First-principles data

CrRuSbO6 [No. 102] / r2SCANh / electronic band gap (r2SCANh hybrid meta-GGA) 1.65 eV / ΔE_g (smallest vertical gap minus band gap, r²SCANh) 0.02 eV